Compound  System  Theory  Remark  Distance from S to the nearest host atom [Å]  Coordination number of S
an extra S atom in amorphous MoN  mean over cells, at the most stable site  r²SCAN  a most stable site has a host atom moved to another place, and a lower one may have been missed; a learned potential made the glass  2.34  6